PBE run on cubic titanium(III) fluoride finished: B0 = 102 GPa
r2SCAN, harmonic run on yttrium dialuminide (Fd3̄m) finished: r2SCAN frequency of the lowest optical mode at Γ (negative values denote imaginary frequencies) = 163 cm-1, r2SCAN maximum zone-center phonon frequency without the nonanalytic correction = 391 cm-1, minimum r2SCAN phonon frequency at cell-doubling zone-boundary points (negative if imaginary) = 114 cm-1, largest imaginary phonon frequency (r2SCAN, given as negative, 0 if none) = 0 cm-1, phonon cutoff frequency from r2SCAN = 391 cm-1, average phonon frequency ⟨ω⟩ calculated with r2SCAN = 209 cm-1
PBE run on chalcopyrite Ga₀.₅Al₀.₅N finished: modulus of elasticity in shear = 111 GPa, Young's modulus (Y) = 276 GPa
PBE run on CrN₃V₂ (P6̄2m) finished: atomic volume = 8.4 Å³ per atom
PBE run on LaNiYZn₃ (Cm) finished: modulus of elasticity in shear = 16 GPa, Young's modulus (Y) = 44 GPa
r2SCAN+U run on Mn₂O₄Pb (Ama2) finished: atomic volume = 12.6 Å³ per atom
r²SCAN run on Be₄Ir₃LaPt (Imm2), spin polarization neglected finished: atomic volume = 14.0 Å³ per atom
r²SCAN run on Na₂NiO₂Rb (I4/mmm) finished: formation energy from the elements = -1.20 eV per atom
PBE run on B₂CsNbO₆ (Pmn2₁) finished: total magnetic moment per atom = 0.00 μB/atom
r²SCAN run on Na₂O₅SiSn (P4/nmm) finished: formation energy from the elements = -2.29 eV per atom
r²SCAN run on C₆N₆PtZn (Fm3̄m) finished: crystallographic density Dx = 2.34 g cm⁻³, energy above the convex hull of competing phases = 391 meV per atom, cohesive energy = 5.53 eV per atom
PBE run on Co5Pt13Sn2 (P4/mmm) finished: crystallographic density Dx = 16.87 g cm⁻³, energy above the convex hull of competing phases = 48 meV per atom, cohesive energy = 5.32 eV per atom, D(EF) = 1.06 per eV per atom